Calculated properties

Measurements on KPF6 (phase not stated) find a density of 2.55 g/cm³ (298 K). According to r2SCAN+rVV10, KPF6 in P-3m1 has a calculated density of 2.35 g/cm3 and a cohesive energy of 4.23 eV/atom.
At the r2SCAN+U level, Mg2FeWO6 in P1 shows a calculated density of 5.82 g/cm3.